1. CdBiAsO5 (P-1): r2SCAN meta-GGA median energy of the optical transitions 7.795 eV
2. BaN3Cl (P21/m, #11): HSE06 hybrid DFT median energy of the optical transitions 9.655 eV
3. Cu2ZnGa2Se3S2 (Cm): HSE06 hybrid DFT median energy of the optical transitions 6.244 eV
4. B1 CdO: mBEEF median energy of the optical transitions 5.941 eV
5. HgZn4SSe4 (F222): CAM-B3LYP median energy of the optical transitions 9.505 eV
6. SrSnO3 (Imma), Ba substituting for Sr, 25% Ba: DFT-LDA median energy of the optical transitions 8.139 eV
7. Be8SeO7 (P3m1, #156): DD-RSH-CAM median energy of the optical transitions 13.91 eV
8. CrInScO6 (Fmm2, #42): r2SCAN meta-GGA median energy of the optical transitions 5.635 eV, energy of mixing from In2CrO6 and Sc2CrO6 in the I-42m structure 15.68 meV/atom
9. ZrW2O8 (C2/c): DFT (PBEsol) median energy of the optical transitions 6.308 eV
10. Ba3SiS3O2 (Cmm2, #35): HSE06 hybrid DFT median energy of the optical transitions 8.163 eV
11. ZnMg4STe3Se (P1, #1): HSE06 hybrid DFT median energy of the optical transitions 6.306 eV, energy of mixing from Mg4ZnSSe4 and Mg4ZnSTe4 in the P1 structure 9.894 meV/atom
12. NaLiTi2Ir2Sn2 (P-4m2): HSE06 hybrid DFT median energy of the optical transitions 4.049 eV, energy of mixing from LiTiIrSn and NaTiIrSn in the F-43m structure 8.829 meV/atom
13. Bi3Ir4SbSe4 (R3, #146): HSE06 hybrid DFT median energy of the optical transitions 3.912 eV, energy of mixing from IrBiSe and IrSbSe in the P213 structure 4.336 meV/atom
14. Al2CaO4 (P21/m, #11): r2SCAN meta-GGA median energy of the optical transitions 12.94 eV
15. Al5Ga2InN8 (C222, #21): DFT (PBEsol) median energy of the optical transitions 7.540 eV
16. Li2GeS3 (Imm2, #44): N12 median energy of the optical transitions 6.590 eV
17. AgScSrSe3 (Cmcm, #63): HSE06 hybrid DFT median energy of the optical transitions 5.463 eV
18. HfTiSnS6 (Cm): HSE06+D3(BJ) median energy of the optical transitions 4.979 eV
19. ordered PbSe0.5Te0.5 (I41/amd, #141): r2SCAN meta-GGA median energy of the optical transitions 2.492 eV
20. NaHS (Pmc21, #26): TASK median energy of the optical transitions 10.54 eV
21. ZrMo2O8 (C2/m): GW (G₀W₀@r2SCAN) median energy of the optical transitions 8.299 eV
22. RhPSe (P213, #198): BEEF-vdW median energy of the optical transitions 2.809 eV
23. Hf2TeS3Cl4 (Cm, #8): HSE06+D3(BJ) median energy of the optical transitions 6.967 eV
24. AgCuLi10O8 (C2/m, #12): evGW@r2SCAN median energy of the optical transitions 9.141 eV